baddeleyite-type hafnium oxide, Sn_Hf–Ti_Hf center, charge -1, spin 1/2, about C1 symmetry, nucleus: O with 1 Hf at 2.01 Å, 1 Ti at 2.04 Å and 1 Sn at 2.08 Å, 2.04 Å from the atom with the most spin / PBEsol on HSE06 geometries / isotropic ¹⁷O HFCC 4.41 MHz / anisotropic part b of the ¹⁷O hyperfine interaction (A∥ = a_iso + 2b) -1.22 MHz / oxygen-17 quadrupole coupling constant (QCC) 1.69 MHz / Voronoi spin population of the atom 0.010 electrons
ordered Hf0.5Zr0.5O2 (Pc), N_O–N_O center, polar orthorhombic phase, Hf and Zr in alternate (001) planes, charge -1, spin 1/2, on the O site with 2 Hf and 1 Zr at a mean 2.11 Å and the O site with 2 Hf and 2 Zr at a mean 2.19 Å, about C1 symmetry, nucleus: O with 2 Hf at 2.04 to 2.16 Å and 1 Zr at 2.15 Å, 2.68 Å from the atom with the most spin / HSE06 (remark: this charge is never the stable one) / isotropic ¹⁷O HFCC -14.2 MHz / anisotropic part b of the ¹⁷O hyperfine interaction (A∥ = a_iso + 2b) -7.07 MHz / oxygen-17 quadrupole coupling constant (QCC) 1.71 MHz / ηQ 0.41 / Voronoi spin population of the atom 0.041 electrons / local s-channel spin population (PAW-sphere projection) 0.002 electrons
theta-alumina, F_O–N_O center, charge -1, spin 1/2, on the O site with 3 Al at a mean 1.83 Å and the O site with 4 Al at a mean 1.93 Å, about C1 symmetry, nucleus: O with 4 Al at 1.80 to 1.98 Å, 1.8 Å from the atom with the most spin / r2SCAN on HSE06 geometries (remark: this charge is never the stable one; in a test radical the isotropic part was over 25% off the all-electron value) / isotropic ¹⁷O HFCC -74.3 MHz / anisotropic part b of the ¹⁷O hyperfine interaction (A∥ = a_iso + 2b) -4.74 MHz
m-zirconia, Ga_Zr–F_i center, charge -1, spin 1/2, about C1 symmetry, nucleus: O with 3 Zr at 2.06 to 2.14 Å, 2.49 Å from the atom with the most spin / DD-PBE0 on HSE06 geometries (remark: this charge is never the stable one) / isotropic ¹⁷O HFCC -6.65 MHz / anisotropic part b of the ¹⁷O hyperfine interaction (A∥ = a_iso + 2b) -6.39 MHz / oxygen-17 quadrupole coupling constant (QCC) -0.99 MHz / Voronoi spin population of the atom 0.035 electrons